Simulation summary

When ordered In0.5Ga0.5N in P-4m2, tetragonal is calculated with DFT (PBEsol), the theoretical density is 6.627 g/cm³, the nearest-neighbor distance averaged over all atoms is 2.014 Å, the average distance between In and its 4 nearest neighbours is 2.140 Å and the average distance between Ga and its 4 nearest neighbours is 1.972 Å.